First-principles data

BiSbSi3S9 (P63) was studied in r2SCAN meta-GGA, where its hole effective mass m_h* harmonically averaged over directions equals 1.227 m_e.

orthorhombic La2Pd3TiGe4 (C222) was studied in r2SCAN+SOC, where its density of electronic states g(E) within roughly 0.4 eV on either side of the Fermi level equals 0.456 states/eV per atom.

hexagonal SnAsSe3 (P63mc) was studied in MS-PBEl, where its density of electronic states g(E) within roughly 0.2 eV on either side of the Fermi level equals 0.511 states/eV per atom.

A (100) slab of ScHf2Zn9 (thickness t ≈ 8 Å (ordered-cell indices), Ga substitution at the outermost Zn sites) was studied in r2SCAN meta-GGA, where its density of electronic states g(E) within roughly 0.2 eV on either side of the Fermi level equals 0.721 states/eV per atom.

a (100)-oriented tetragonal Be4CdTe5 surface (I-4m2) (film 4.1 angstroms in thickness) was studied in r2SCAN meta-GGA, where its EA equals 2.75 eV.

Within rSCAN, monoclinic Ag2Ga2STe3 (C2) is found to have a calculated band gap E_g of 0.86 eV.

Within PET-MAD-S 1.6 (machine-learned potential), monoclinic Sb6TeSe3 (Pm) is found to have a compression modulus of 44 GPa.

Within r2SCAN+D3(BJ), tetragonal Mg12RhIn3 (P4/mmm) is found to have a density of electronic states g(E) within roughly 0.4 eV on either side of the Fermi level of 0.407 states/eV per atom.

Within SCAN+rVV10, orthorhombic Rb2Mg2BiAs (Imma) (remark: doubtful: it includes the strain energy of another functional's geometry) is found to have an E_f of -0.66 eV/atom.

A (10-10) slab of GdPdAl (thickness ≈ 12 Å, Sc substituted for the outermost Gd) was studied in r2SCAN meta-GGA, where its work function φ equals 3.40 eV.

Within r2SCAN meta-GGA, a neutral hafnium-site vacancy in cubic HfRhPdSn (F-43m) (supercell of 32 atoms) is found to have a density of electronic states g(E) within roughly 0.4 eV on either side of the Fermi level of 0.572 states/eV per atom.

Within HISS, a (010)-oriented orthorhombic YRhGa surface (Pnma) (film 8.5 angstroms in thickness) is found to have a calculated band gap E_g of 0.00 eV.